{"formula": "uncoated rutile-phase TiO₂(110)", "case": "ordered monolayer of the carboxylic acid C12H22O2 (R-COOH → RCOO* + H*, R = undec-10-enyl, H* on a surface anion)", "xc": "optB88-vdW on rev-vdW-DF2 geometries", "remark": "this kind of calculation missed its lab check; sensitive to the slab's thickness; at one density or more, not every molecule is bonded to the surface; at one density or more, protons moved, so the layer isn't quite the equation's product", "SAM packing density with the lowest energy per adsorbate (2.61 vs 3.49 vs 5.23) [molecules/nm²]": 2.61}
{"formula": "NbB2", "sg": "P6/mmm", "case": "interstitial Si", "xc": "PBEsol on r2SCAN geometries", "remark": "not checked against measurements; it pushes an atom of B off its site", "E_sol(Si) vs. bulk Si [eV]": 7.69}
{"formula": "amorphous InZnO_x (In/Zn = 1/1)", "case": "O atom (bonded to 2 In and 2 Zn; 3.14 Å from the defect) at an O vacancy (charge 0; the missing O was bonded to 2 In and 2 Zn; nearest metals Zn at 1.7 Å, In at 1.8 Å, In at 2.1 Å, Zn at 2.3 Å and Zn at 3.0 Å)", "xc": "LAK on r2SCAN geometries", "remark": "such values missed their lab check; a learned potential made the glass", "C_Q (e²qQ/h) of ¹⁷O [MHz]": 1.67}
{"formula": "an S vacancy with added 2 H near the interface of amorphous HfO2 on monolayer WS2", "case": "1.5 Å into the monolayer WS2 from interface 1", "xc": "r2SCAN+rVV10", "remark": "one site in one model; the passivant doesn't stay bonded at the defect; its depth differs with its charge; not checked against measurements", "passivation reaction energy (negative = exothermic) with H₂ molecules as the reservoir, EF at mid-gap of monolayer WS₂ [eV]": -1.48}